Calculated properties

crystal & space group & case & theory & remark & result \\
\hline
Pd5SnPb & No. 123 & - & vdW-DF & - & electronic density of states near the Fermi level (within about 0.2 eV) 0.267 states/eV per atom \\
Co2InAg3Au4 & No. 38 & - & HSE06 hybrid DFT & not the ground state & electronic density of states near the Fermi level (within about 0.2 eV) 0.299 states/eV per atom; spin polarization near the Fermi level -18.01 %; maximum site-projected spin moment 2.416 μ_B \\
VMoP2 & No. 194 & - & DFT (PBEsol) & - & electronic density of states near the Fermi level (within about 0.2 eV) 0.511 states/eV per atom; G_Hill 144.5 GPa; Hill-averaged Young's modulus 353.5 GPa; C11 323.0 GPa; C12 108.3 GPa; C13 162.3 GPa \\
1T-zirconium(IV) telluride & - & +2.4% shear deformation between [11-20] and [1-100] & HSE06+D3(BJ) & - & electronic density of states near the Fermi level (within about 0.2 eV) 0.136 states/eV per atom \\
Mn3Ge & No. 221 & up-up-down spin configuration & DFT (PBEsol) & doubtful & electronic density of states near the Fermi level (within about 0.2 eV) 0.877 states/eV per atom; ΔE vs. the calculation with initially parallel spins -19.24 meV per Mn atom \\
Co4Pt3 & I4/mmm & - & DFT-LDA & - & electronic density of states near the Fermi level (within about 0.2 eV) 1.089 states/eV per atom; spin polarization near the Fermi level -45.21 %; maximum site-projected spin moment 1.751 μ_B \\
TiTaNbMo6 & P312 & -0.75% biaxial strain in the (0001) plane & r2SCAN meta-GGA & - & electronic density of states near the Fermi level (within about 0.2 eV) 0.638 states/eV per atom; strain energy Es 1.735 meV/atom; ⟨σ∥⟩ (tension positive) -2.140 GPa \\
NbPt7 & No. 225 & - & TM & - & electronic density of states near the Fermi level (within about 0.2 eV) 0.976 states/eV per atom \\